Simulation summary

When Mo substituting for Sc at the Σ5 (310)[001] symmetric tilt grain boundary in L12 Al3Sc (one solute atom per 1.06 nm²) is calculated with RPBE (remark: not checked against measurements), the lowest segregation energy, referenced to a substitutional site in bulk Al3Sc (negative values favour segregation) is -0.67 eV.

We ran RPBE//r2SCAN+rVV10 on the reaction PhSH → SH* + C6H5* (PhSH = benzenethiol) on bare TiN(100) (1.16 nm² cell) (remark: not checked against measurements) and found that its ΔE_rxn (separated reactants → adsorbed products) is 0.04 eV.

When Ge on Si's site next to a vacancy of Si in diamond cubic Si (space group Fd-3m) (charge 0, atom: Ge with 3 Si at 2.40 to 2.52 Å, part of the defect) is calculated with r2SCAN ΔSCF (remark: such values missed their lab check; the ground state's spin is unsure; one k-point can split like atoms by about 0.3 eV; less sure, as charge may have moved towards the hole), the Ge 2p XPS chemical shift vs. Ge on the Si site (q = 0) is -0.29 eV and the final-state component of the Ge 2p CLS (vs. Ge_Si with q = 0) is -0.34 eV.

We ran PBE0-D3(BJ)//ωB97X-D3(BJ) on the reactant complex of the gas-phase reaction Si(CH3)3(N(CH3)2) + HOSiH2OSiH2OH → Si(CH3)3(OSiH2OSiH2OH) + HN(CH3)2 (singlet; second reactant: a molecular model of a pair of neighbouring silanols; surface modeled: silica) (remark: not checked against measurements) and found that its ΔH_298 with respect to the isolated reactants is -52.8 kJ/mol.

We ran ωB97M-V//r2SCAN+rVV10 on Ru(EtCp)2 adsorbed on amorphous Si3N4 with 4.3 NH2 and 4.3 NH per nm² (coverage 0.86 per nm², intact) (remark: not checked against measurements; one small patch, and a learned potential made the glass; the surface is metastable, as it has a lower form) and found that its energy of adsorption, negative when adsorption is favorable is -1.06 eV.

We ran RPBE//rev-vdW-DF2 on cyclo[CCCHCHCH] adsorbed on Ni/Si-terminated NiSi(111) precovered with 13.0 Si per nm² (surface cell area 1.16 nm²) (remark: the same calculation in rev-vdW-DF2 missed its lab check on clean surfaces) and found that its E_form using CH4 gas and H2 gas as references is 6.84 eV.

We ran LAK on r2SCAN geometries on a Zn atom (bonded to 4 O; 3.48 Å from the defect) at an O vacancy (charge 0; the missing O was bonded to 1 In and 2 Ga; nearest metals In at 1.4 Å, Ga at 2.0 Å, Ga at 2.5 Å, Zn at 3.5 Å and Ga at 3.5 Å) in amorphous indium gallium zinc oxide with an atomic ratio of In:Ga:Zn = 2:3:1 (remark: such values missed their lab check; a learned potential made the glass) and found that its QCC C_Q for Zn-67 is 28.5 MHz.

When the gas-phase dissociation NiCl2(thf)⁺ (in loosely held pieces) → NiCl(thf) + Cl⁺ (thf: tetrahydrofuran) is calculated with ωB97M-V//ωB97X-D3(BJ) (remark: not checked against measurements; the double hybrid and the other functionals disagree; DFT may falsely share the charge between the ion's pieces), the dissociation energy D_0 is 7.80 eV.

We ran PBE0-D3(BJ)//ωB97X-D3(BJ) on the gas-phase dissociative electron attachment e⁻ + SiH3CH2SiH2Me → SiH3CH2SiHCH3 + H⁻ (parent molecule: 1,3-disilabutane) (remark: not checked against measurements) and found that its reaction threshold energy from thermochemistry at 0 K is 3.14 eV.

We ran r2SCAN+rVV10 on a free-standing (110) film of 4 cation layers cut from rutile (P42/mnm) GeO2 (2×1 cell, with 1 NH3 taken up on each face per 36 Å² cell) (remark: not checked against measurements) and found that its surface excess stress parallel to the cell edge of length 5.75 Å (positive values indicate tension) is 2.94 N/m, its surface stress σ_s perpendicular to the 5.75 Å cell vector (negative if compressive) is -1.06 N/m and its unsigned shear surface stress along the cell's 5.75 Å side is 0.00 N/m.

When a shorted capacitor of tetragonal (P4mm) BaTiO3 (001) between LaO-ended LaNiO3(001) electrodes (17 cation planes thick, ending in TiO2, cubic perovskite LaNiO3 strained to fit the film, abrupt single-domain model, planes counted from the interface that the polarization points away from) is calculated with r2SCAN+rVV10 (remark: not checked against measurements), the average cation Bader charge in cation layer 7 is 2.30 e, the average cation Bader charge in cation layer 8 is 1.56 e, the average cation Bader charge in cation layer 9 is 2.30 e, the average cation Bader charge in cation layer 10 is 1.56 e, the average cation Bader charge in cation layer 11 is 2.30 e and the average cation Bader charge in cation layer 12 is 1.56 e.

We ran DFT (r2SCAN) on a Ga atom (bonded to 4 O; 3.99 Å from the defect) at an O vacancy (charge +2; the missing O was bonded to 2 In and 1 Ga; nearest metals In at 2.3 Å, Ga at 2.9 Å, In at 3.0 Å, Ga at 3.7 Å and Ga at 3.8 Å) in amorphous InGaZnO4 (remark: not checked against measurements; a learned potential made the glass; without the cell's charged background, about 0.2 eV higher per unit of positive charge; with the core hole its sign may differ) and found that its initial-state Ga 1s binding energy relative to the average for gallium in the defect-free film is -0.21 eV and its ΔE_B(Ga 1s, initial state) with respect to the same site in the defect-free cell is 0.26 eV.